First-principles data

Compound & Symmetry & Theory & Energy difference ΔE with respect to the Pn$\bar{3}$m phase [meV/atom] \\
\hline
Cu$_{2}$O & #63 & PBEsol & 95.28 \\